Computed values

| crystal | space group | system | functional | remark | result |
|---|---|---|---|---|---|
| the aqueous equilibrium [Zn(H2O)6]²⁺ + S2O3²⁻ ⇌ [Zn(S2O3)(H2O)5] + H2O | - | ligand, in any protonation state: thiosulfate | ωB97M-V/SMD//B3LYP-D4 with 12 explicit outer waters | this method missed its lab check; the method's mean absolute error on like measurements is 1.8 log units | log10 of the association constant at 25 °C 3.6; standard reaction free energy ΔG° at 25 °C -20.3 kJ/mol |
| bare W(110) | - | reaction Zr(NMe2)4 → C8H23N4Zr* + H* (by C-H scission; Zr(NMe2)4 = tetrakis(dimethylamido)zirconium) at a full inhibitor layer of butanethiol (bound by BuSH → C4H9* + S* + ½ H2; 2.7 per nm²), less one molecule per cell,, 1.48 nm² cell | r²SCAN+rVV10 | not checked against measurements; other bonds change too | ΔE, separated reactants → adsorbed products -1.80 eV |
| monoclinic (P21/c) ZrO2 with Gd on 12.5% of the cation sites and compensating vacancies on 3.12% of the O sites | - | clamped to the polar phase's (111) plane at +2% biaxial strain, in its own lowest orientation, one quasi-random Zr28Gd4O62 cell | DFT (LDA) | not checked against measurements | shortest cell edge in the pseudocubic setting 4.999 Å; intermediate-length cell edge in the pseudocubic setting 5.113 Å; pseudocubic long-axis length 5.322 Å |
| amorphous phase of Zr2Al2O7 | - | one He atom, at one cell's bottleneck, in a ring of 2 Al, 2 Zr and 4 O atoms, centred 1.61 Å from the nearest atom of the undisturbed glass, closest contact He to O 2.04 Å | rev-vdW-DF2 on r²SCAN+rVV10 geometries | not checked against measurements; a learned potential made the glass; bonds of the glass change | percolation barrier for permeation through the glass, measured from the free gas 2.15 eV; ETS − E_min for diffusion (TS: highest point of the easiest path through the glass, min: lowest-energy site) 2.00 eV |
| amorphous Si3N4 with 4.3×10¹⁴ cm⁻² NH2 and 4.3×10¹⁴ cm⁻² NH | - | reaction Mo(CO)6 → Mo(CO)5* + CO at a full inhibitor layer of acetic acid (bound by AcOH + NH2* → C2H3O2* + NH3; 4.3 per nm²), 1.16 nm² cell | r²SCAN+rVV10 | one patch of a glass that a learned potential made; the slab has a lower form | net Bader charge of the reacting N atom at the TS -1.93 e; net Bader charge of the reacting Mo atom at the TS 1.41 e; net Bader charge of the reacting C atom at the TS 1.18 e |
| Pca2_1 ZrO2:Nb with 12.5% Nb and 3.12% charge-compensating vacancies, both on the cation sublattice | - | stress-free, one quasi-random Zr27Nb4O64 cell, uniform polarization reversal through the tetragonal structure | DFT (PBEsol) | the same calculation in r2SCAN+rVV10 missed its lab check; the tetragonal structure is distorted; real films switch at far lower fields | intrinsic coercive field for forward switching, from the steepest slope of the energy path 9.2 MV/cm; intrinsic coercive field from max. dE/dP along the path, backward switching 10.3 MV/cm |
| wurtzite ZnO with Sr on 8.33% of the cation sites | - | stress-free, one quasi-random Zn44Sr4O48 cell, uniform polarization reversal through the layered hexagonal structure | DFT (PBEsol) | not checked against measurements | polarisation switching barrier 125.6 meV per formula unit; end-point energy difference of the switching path (final minus initial) at fixed dopant arrangement 0.3 meV per formula unit; half of the polarisation reversal 2P_s along the c-axis 80.5 μC cm⁻² |
| substitutional nitrogen impurity (N_O) in low-density (5.24 g cm⁻³) amorphous InGaZnO4 | - | at an O site originally bonded to Ga at 1.81 Å, Ga at 1.86 Å, Zn at 2.00 Å | HSE06 (relaxed in HSE06) | a learned potential made the glass; not checked against measurements, and a related check on crystals missed; the RPA puts such levels lower in energy; one site in one model; includes a lasting rearrangement of the glass | (1−/1+) CTL below the CBM 0.89 eV |
| pair of neutral Fe and Ru atoms in vacuum | - | lowest electronic state found | scalar-relativistic r²SCAN | - | energy of the highest occupied orbital at an internuclear distance of 2 Å -4.24 eV |
| β-Ga2O3 | C2/m | Te on O's site, on the O site with 4 Ga neighbours at a mean 2.01 Å, net spin 0 μB at charge +6 and 1 μB at charge +5, in a metastable form at charge +5 | hybrid DFT (HSE06) | it has rearranged away from the named sites; the same atoms are lower as another defect; one charge is never the lowest (negative U); an unsure charge correction; one vibration describes it poorly; from an extrapolated curve; such values missed their lab check | Huang–Rhys factor S for relaxation in charge state +5 from the geometry of charge state +6 46 |
| gas-phase reaction Hf(CH3O)(MeCp)2(CH3) + Si(NH2)4 → Hf(NHSi(NH2)3)(MeCp)2(CH3) + CH3OH | - | second reactant: a molecular model of an amino group; surface modeled: silicon nitride | ωB97M-V//ωB97X-D3(BJ) | - | Eckart transmission coefficient for the highest-energy transition state at 100 °C 1.2; Eckart transmission coefficient for the highest-energy transition state at 200 °C 1.1; Eckart transmission coefficient for the highest-energy transition state at 300 °C 1.1; Eckart transmission coefficient for the highest-energy transition state at 400 °C 1.1 |
| benzotriazole adsorbed on TiN(111), with a full layer of NH in the places of the next N | - | coverage 1.08 per nm², intact | r²SCAN+rVV10 | an idealized termination | shortest hydrogen bond (N-H···N), adsorbate H to acceptor 2.17 Å; largest Δd(N-H) on adsorption 0.018 Å |
| antiparallel bilayer of HfS2 on GaS sliding from AbbA BaC to AbbA CbA stacking | - | sites lettered from the bottom, anions in capitals, strained to a common lattice | HSE06-D3(BJ) on r²SCAN+rVV10 geometries | not checked against measurements | change in the electrostatic potential offset (upper vacuum plateau minus lower) -13.3 mV; switchable 2D sheet polarization (half the size of the change in dipole per area normal to the plane) 0.059 pC/m |
| NiCl2* + Si* -> NiCl* + SiCl* step on the Si-terminated NiSi2(111) slab | - | - | harmonic transition-state theory on r²SCAN+rVV10//rev-vdW-DF2 | the same calculation in rev-vdW-DF2 missed its lab check on barriers; the path may rise further; the barrier may be too low, as DFT didn't follow the whole path; a lower minimum lies just before the saddle; only an estimate, as no saddle converged | 200 °C forward rate constant per site at unit coverages, log10(k/s⁻¹) 11.5; 300 °C forward rate constant per site at unit coverages, log10(k/s⁻¹) 11.7; 400 °C forward rate constant per site at unit coverages, log10(k/s⁻¹) 11.8 |
| zinc blende GaAs | F-43m, #216 | missing gallium atom complexed with boron at the gallium position (v_Ga–B_Ga), charge -3, Cs symmetry, local vibrational mode: the 3rd highest of 3 | PBEsol at r²SCAN's lattice | - | ω_harm (64-site cell, 1 k-point) 452 cm⁻¹ |
| a-In–Ga–Zn–O with cation ratio In:Ga:Zn = 1:3:2 | - | Ga atom (bonded to 4 O at 1.81 to 1.88 Å), defect-free, quenched sample 1 | DFT (r2SCAN) | such values missed their lab check; a learned potential made the glass | C_Q(⁷¹Ga) 11.5 MHz; ηQ 0.61 |